Simulation summary

shorted metal-ferroelectric-metal structure of Pca2_1 Hf0.5Zr0.5O2(001) with Ti-terminated TiN(111) as top and bottom electrodes, 8 cation planes thick, ordered alloy, rock-salt TiN strained to fit the film, single domain, polarization counted from cubic fluorite, with Sn in place of all the outermost cations at its top interface, polarized toward the top interface / r2SCAN+rVV10 (remark: not checked against measurements) / bulk ⟨Δz⟩ (mean out-of-plane polar cation–anion offset) 0.29 Å
a shorted capacitor of polar (Pca21) ZrO2 (111) between V(111) electrodes, 6 cation planes thick, bcc V strained to fit the film, abrupt single-domain model, polarization counted from cubic fluorite / r2SCAN+rVV10 (remark: not checked against measurements) / bulk ⟨Δz⟩ (mean out-of-plane polar cation–anion offset) 0.17 Å